First-principles data

| Compound | Case | Theory | Remark | Mean energy of the minority-spin W d level in the conduction band (above the valence band edge) [eV] | Bottom of the minority-spin W d level in the conduction band (above the valence band edge) [eV] | Top of the minority-spin W d level in the conduction band (above the valence band edge) [eV] | Filling of the minority-spin W d level in the conduction band [%] | Share on W of the minority-spin W d level in the conduction band [%] |
|---|---|---|---|---|---|---|---|---|
| R3m InGaZnO4 with W substituted for 4% of the Ga atoms (4.9×10²⁰ cm⁻³) | Ga and Zn each in their own layers, supercell of neutral dopants, lattice constants from undoped r2SCAN, 3m dopant site, SOC not included | TASK on r2SCAN geometries | not checked against measurements; another form is close in energy, and other methods may prefer it | 5.08 | 4.90 | 5.35 | 0.0 | 58 |